Simulation summary

crystal	system	method	remark	result
hydroxylated wurtzite ZnO(10-10), with 3.0 terminal OH, 3.0 bridging OH and 3.0 H2O per nm²	surface O atom (bonded to H, and to Si of the adsorbate; accepting an H bond from O, donating an H bond to Cl; 0.9 Å above the adsorbate-free surface's top heavy atom) beside reacted SiMe3Cl (split into C3H10OSi (with OH from the slab, with no bond to the surface) and Cl (on Zn)), coverage 0.75 per nm²	r2SCAN+rVV10	other products may be lower	O–H bond length 0.97 Å; d(O–Si_ads) 1.68 Å; length of the hydrogen bond accepted from oxygen, measured between H and the acceptor 1.75 Å; hydrogen-bond distance from the donated H to the Cl acceptor 2.26 Å
α-cristobalite SiO2(101) with 4.9 single silanols per nm²	surface O atom (bonded to H and Si, and to Co of the adsorbate; level with the adsorbate-free surface's top heavy atom) beside the adsorbed product of the step O-Co(C5H5)* + H2O2 → O-Co(OOH)* + CpH (earlier: CoCp2 binds at O-H and loses Cp as CpH), coverage 0.61 per nm²	r2SCAN+rVV10	the product may have lower forms	O–H bond length 0.97 Å; O–Si bond length 1.66 Å; d(O–Co_ads) 2.13 Å